DFT results

1. orthorhombic Cd1 Cu1 in Pnma: HSE heat of formation 0.0 eV per atom
2. InGa3Sb4 in R3m: TPSS (remark: doubtful: it includes the strain energy of another functional's geometry) heat of formation -0.1 eV per atom
3. K2HgBr4 in C2/m: r²SCAN heat of formation -1.5 eV per atom [experimental value: K2HgBr4 (phase not stated): formation enthalpy -963.6 kJ/mol, or -1.427 eV/atom]
4. monoclinic Ge1 Sn1 Te2 in Cm: vdW-DF-cx heat of formation -0.2 eV per atom
5. tetragonal Cs2 Mg1 Pb1 Se4 in I-42m: PBEsol+D3 heat of formation -1.0 eV per atom
6. zinc-blende CaO: r²SCAN heat of formation -3.0 eV per atom [experimental value: CaO (Fm-3m): formation enthalpy -635.09 kJ/mol]
7. VNbCSn in P-6m2: rev-vdW-DF2 heat of formation -0.4 eV per atom
8. orthorhombic Pt1 Sn1 in Pnma: LDA (remark: doubtful: it includes the strain energy of another functional's geometry) heat of formation -0.6 eV per atom [experimental value: Pt1 Sn1 (NiAs type, P63/mmc): formation enthalpy -117 kJ/mol, or -0.607 eV/atom (298 K)]
9. Sr2PtZn in Amm2: GGA-PBEsol heat of formation -0.5 eV per atom
10. monoclinic As3 Be2 P1 Pb2 in C2: HSE heat of formation -0.1 eV per atom
11. orthorhombic N4 Y1 Zr3 in Cmmm: MACE-MPA-0 (machine-learned potential) heat of formation -1.7 eV per atom
12. hexagonal Ca2 Cu2 Ge1 Si1 in P-6m2: SevenNet-0 (machine-learned potential) heat of formation -0.4 eV per atom
13. TaPt2Cu in Pmmm: GGA-PBEsol heat of formation -0.5 eV per atom
14. ScPdSn in P63mc: optPBE-vdW heat of formation -0.8 eV per atom
15. tetragonal Cu1 Ti2 Zr1 in P4/mmm: GGA-PBEsol heat of formation 0.0 eV per atom
16. tetragonal Ag1 Cu1 Hg1 Pb1 Te4 in I-4: rev-vdW-DF2 (remark: doubtful: it includes the strain energy of another functional's geometry) heat of formation 0.0 eV per atom
17. cubic Fe1 Ru1 Ta1 Zn1 in F-43m: r²SCAN heat of formation -0.1 eV per atom
18. orthorhombic Ge1 S1 Sn1 Te1 in Pmn21: r2SCAN+rVV10 heat of formation -0.3 eV per atom
19. monoclinic B1 Ba1 Na1 O3 in C2/m: OFR2 heat of formation -2.6 eV per atom
20. Ba2Rh4Ge2AsP in Amm2: HSE heat of formation -1.0 eV per atom
21. tetragonal Ag1 Au1 Sr2 in P4/mmm: LDA heat of formation -0.5 eV per atom
22. tetragonal C3 Mo1 Si2 in I-4m2: MS-B86bl heat of formation 0.3 eV per atom
23. orthorhombic B1 Ga2 Pd3 in Pmm2: HSE heat of formation -0.4 eV per atom
24. Ti3CO8 in P1: MS-PBEl (remark: doubtful: it includes the strain energy of another functional's geometry) heat of formation -2.4 eV per atom